Computed values

crystal	system	theory	remark	result
non-polar orthorhombic (Pbcn) HfO2 with Si on 6.25% of the cation sites, with the dopants filling adjacent cation planes in turn, normal to the polar phase's c axis	relaxed lattice, Hf₃₀Si₂O₆₄ simulation cell	r2SCAN+rVV10	-	unit-cell volume per cation site 35.41 Å^3
wurtzite GaN with Sc on 12.5% of the cation sites	stress-free, one quasi-random Ga42Sc6N48 cell, lowest unconstrained path found for polarization reversal in 48 formula units	r2SCAN+rVV10	-	VTS per cation 23.88 Å^3; c/a ratio in the transition-state geometry 1.634; theoretical bandgap energy (at the transition state) 2.4 eV
polar orthorhombic (Pca21) ZrO2 with Al on 3.12% of the cation sites and Ta on 3.12% of the cation sites	stress-free, one quasi-random Zr30AlTaO64 cell, uniform polarization reversal with oxygen crossing the cation planes, through Pbcm	r2SCAN+rVV10	-	VTS per cation 32.76 Å^3; theoretical bandgap energy (at the transition state) 4.1 eV
polar orthorhombic (Pca21) Hf0.5Zr0.5O2 with Gd on 6.25% of the cation sites and compensating vacancies on 1.56% of the O sites	clamped to the polar phase's (111) plane at -1% biaxial strain, in its own lowest orientation, one quasi-random Hf15Zr15Gd2O63 cell	r2SCAN+rVV10	-	unit-cell volume per cation site 33.59 Å^3; mean in-plane stress (tensile positive) -3.6 GPa
AlN (wurtzite), Be content 16.7% and Ge content 16.7% of cation sites	relaxed lattice parameters and positions (zero stress), one Al₃₂Be₈Ge₈N₄₈ SQS, no configurational averaging	r2SCAN+rVV10	-	unit-cell volume per cation site 20.09 Å^3; c/a 1.610; internal parameter u averaged over the cell 0.3798
tetragonal (P42/nmc) phase of ZrO₂ doped with Gd on 12.5% of cation sites, with 3.12% of the O sites vacant for charge compensation	in-plane lattice fixed to the polar phase's (111) plane at -2% biaxial strain, most stable orientation of this phase, one Zr₂₈Gd₄O₆₂ special quasirandom structure	r2SCAN+rVV10	the tetragonal cell is distorted, and is tetragonal only on average	unit-cell volume per cation site 33.86 Å^3; mean in-plane stress (tensile positive) -2.7 GPa
tetragonal (P42/nmc) Hf0.5Zr0.5O2 with Mg on 3.12% of the cation sites and compensating vacancies on 1.56% of the O sites	clamped to the polar phase's (111) plane at -2% biaxial strain, in its own lowest orientation, one quasi-random Zr16Hf15MgO63 cell	r2SCAN+rVV10	the tetragonal cell is distorted, and is tetragonal only on average	unit-cell volume per cation site 33.34 Å^3; mean in-plane stress (tensile positive) -1.7 GPa
tetragonal (P42/nmc) phase of Hf₀.₅Zr₀.₅O₂ doped with Y on 6.25% of cation sites, with 1.56% of the O sites vacant for charge compensation	in-plane lattice fixed to the polar phase's (111) plane at -1% biaxial strain, most stable orientation of this phase, one Hf₁₅Zr₁₅Y₂O₆₃ special quasirandom structure	r2SCAN+rVV10	the tetragonal cell is distorted, and is tetragonal only on average	unit-cell volume per cation site 33.42 Å^3; mean in-plane stress (tensile positive) -1.5 GPa
GaN (wurtzite), Mg content 25% and Si content 25% of cation sites	zero external stress, single Ga₂₄Mg₁₂Si₁₂N₄₈ SQS cell, concerted ferroelectric switching via layered hexagonal geometry	r2SCAN+rVV10	-	VTS per cation 21.09 Å^3; c/a ratio in the transition-state geometry 1.343; theoretical bandgap energy (at the transition state) 2.0 eV
AlN:Lu (8.33 cat%), layered hexagonal structure with the layers fixed flat	epitaxially strained to the (0001) plane of the wurtzite phase at +3% biaxial strain, single Al₄₄Lu₄N₄₈ SQS	r2SCAN+rVV10	-	unit-cell volume per cation site 19.80 Å^3; c/a 1.330; mean in-plane stress (tensile positive) -13.1 GPa
AlN (wurtzite), Zn content 8.33% and Si content 8.33% of cation sites	(0001)-oriented film at -2% biaxial strain, single Al₄₀Zn₄Si₄N₄₈ special quasirandom structure, lowest unconstrained polarization-switching path found for 48 formula units	r2SCAN+rVV10	-	VTS per cation 20.55 Å^3; c/a ratio in the transition-state geometry 1.692; theoretical bandgap energy (at the transition state) 3.7 eV
AlN (wurtzite), Zn content 6.25% and Mo content 2.08% of cation sites	zero external stress, single Al₄₄Zn₃MoN₄₈ SQS cell, concerted ferroelectric switching via layered hexagonal geometry	r2SCAN+rVV10	-	VTS per cation 19.86 Å^3; c/a ratio in the transition-state geometry 1.297; theoretical bandgap energy (at the transition state) 0.8 eV
AlN:In (8.33 cat%), layered hexagonal structure with the layers fixed flat	epitaxially strained to the (0001) plane of the wurtzite phase at +2% biaxial strain, single Al₄₄In₄N₄₈ SQS	r2SCAN+rVV10	-	unit-cell volume per cation site 19.56 Å^3; c/a 1.377; mean in-plane stress (tensile positive) -19.3 GPa
Ca-substituted polar orthorhombic ZrO₂ with Ca on 3.12% of cation sites, having compensating vacancies on 1.56% and uncompensated vacancies on 1.56% of its O sites	zero stress, single Zr₃₁CaO₆₂ SQS, homogeneous polarization switching via the tetragonal phase	r2SCAN+rVV10	-	VTS per cation 34.04 Å^3; theoretical bandgap energy (at the transition state) 1.6 eV
Gd-doped rocksalt Al₀.₆₇Sc₀.₃₃N with 4.17% of the cation sites substituted	relaxed lattice parameters and positions (zero stress), one Al₃₀Sc₁₆Gd₂N₄₈ SQS, no configurational averaging	r2SCAN+rVV10	-	unit-cell volume per cation site 19.39 Å^3
polar Pca2₁ ZrO₂ containing Ca on 3.12% of cation sites together with compensating O-site vacancies on 1.56% of O sites	Zr₃₁CaO₆₃ SQS (one configuration), (001) film strained biaxially by +2%, collective polarization reversal, anions crossing the cation planes, Pbcm-mediated	r2SCAN+rVV10	-	VTS per cation 33.90 Å^3; theoretical bandgap energy (at the transition state) 3.4 eV